Compound, Space group, Theory, Lowest Γ-point phonon frequency excluding acoustic modes (imaginary reported as negative) [cm⁻¹], "Relative permittivity ε_r (electronic contribution, averaged over directions)"
CaPbO2, P-6m2, DFT (PBEsol), 92.30, 6.515